Within r2SCAN, F6K3La [C2/m, No. 12] is found to have an average electron effective mass of 0.61 m₀.

Within r2SCAN+rVV10, Cr2STe5Ti [Cm, No. 8] (remark: doubtful: it includes the strain energy of another functional's geometry) is found to have a ΔE_mix vs. C2/m TiCr2Te6 and C2/m TiCr2S6 of -2.105 meV atom⁻¹.

Within r2SCAN, a neutral O vacancy (next to 1 Mo and 2 Nb) in NbMoO4 [I-4m2] (30-atom cell, from the pure elements) is found to have a formation enthalpy of 4.97 eV.

Within PBEsol, a (11-20)-oriented slab of LaSi3Ta (thickness t ≈ 9 Å (ordered-cell indices), Ga substitution at the outermost Si sites) is found to have an average DOS within approximately ±0.2 eV of the Fermi level of 0.616 states/eV per atom.